Simulation summary

With HISS, we obtain for interstitial Pt in β-silicon nitride (net spin moment: 0 μB for charge 0, 1 μB for charge -1) (remark: one charge is never the lowest (negative U)) a mass-weighted displacement ΔQ between charge states 0 and -1 of 1.70 amu^½ Å and a ΔR_max between charge states 0 and -1 of 0.17 Å.

Calculations on a Si vacancy in alpha-quartz silicon dioxide (total magnetic moment 0 μB for q = 0 and 1 μB for q = -1, metastable configuration at q = 0) with hybrid DFT (HSE06) (remark: may be a broken-symmetry spin state; one charge is never the lowest (negative U)) yield a mass-weighted displacement ΔQ between charge states 0 and -1 of 7.51 amu^½ Å and a ΔR_max between charge states 0 and -1 of 0.60 Å.

Calculations on interstitial Ir in monoclinic hafnium dioxide (net spin moment: 2 μB for charge +5, 1 μB for charge +4) with DD-r2SCAN (remark: an unsure charge correction) yield a mass-weighted displacement ΔQ between charge states +5 and +4 of 2.36 amu^½ Å and a ΔR_max between charge states +5 and +4 of 0.13 Å.

With hybrid DFT (HSE06), we obtain for interstitial Co in 4H-silicon carbide (total magnetic moment 2 μB for q = +1 and 1 μB for q = 0, metastable configuration at q = +1) (remark: one charge is never the lowest (negative U)) a mass-weighted displacement ΔQ between charge states +1 and 0 of 2.05 amu^½ Å and a ΔR_max between charge states +1 and 0 of 0.23 Å.

With HISS, we obtain for a vacancy of In next to a vacancy of O in InGaZnO4 [P2/m] (with its cations ordered, on the In site with 6 O neighbours at a mean 2.19 Å and the O site with 3 In + 1 Zn neighbours at a mean 2.12 Å, net spin 1 μB at charge +2 and 2 μB at charge +1, in a metastable form at charge +2) (remark: may be a broken-symmetry spin state; one charge is never the lowest (negative U)) a mass-weighted displacement ΔQ between charge states +2 and +1 of 3.09 amu^½ Å and a ΔR_max between charge states +2 and +1 of 0.15 Å.

Calculations on interstitial H paired with a Sb substitutional in silicon (net spin moment: 0 μB for charge +2, 1 μB for charge +1) with DD-r2SCAN (remark: one charge is never the lowest (negative U); the pair isn't bound at some charges) yield a mass-weighted displacement ΔQ between charge states +2 and +1 of 0.82 amu^½ Å and a ΔR_max between charge states +2 and +1 of 0.14 Å.

With HISS, we obtain for Ir on Ga's site in wurtzite GaN [P63mc] (net spin 1 μB at charge +1 and 2 μB at charge 0) a mass-weighted displacement ΔQ between charge states +1 and 0 of 1.61 amu^½ Å and a ΔR_max between charge states +1 and 0 of 0.15 Å.

Calculations on Fe on the Al site in α-aluminium oxide [R-3c] (net spin moment: 4 μB for charge -1, 3 μB for charge -2) with DD-r2SCAN yield a mass-weighted displacement ΔQ between charge states -1 and -2 of 1.54 amu^½ Å and a ΔR_max between charge states -1 and -2 of 0.13 Å.